- Pb2 Pt1 (Pa-3, #205): DFT-PBE magnetic moment per atom 0.00 μ_B/atom